When Mg3RuW4O16 in P2/c, monoclinic is calculated with r²SCAN+U, the total magnetic moment per atom is 0.00 μ_B/atom. When HfTaNbC3 in Imm2, orthorhombic is calculated with r2SCAN, the total magnetic moment per atom is 0.00 μ_B/atom. When OsRh15As8 in P-42m is calculated with r2SCAN, the total magnetic moment per atom is 0.00 μ_B/atom. When Sc4Sb2O in I4/mmm is calculated with r2SCAN, the total magnetic moment per atom is 0.00 μ_B/atom.